DFT results

[DFT-HSE06] ZnTe (F-43m), O on Te's site, neutral, O relaxed off the site: on-site IFC of O (softest axis) = 3.2 eV/Å², O self-force constant in the principal direction of intermediate stiffness = 13.1 eV/Å², O self-force constant along the stiffest principal axis = 13.1 eV/Å²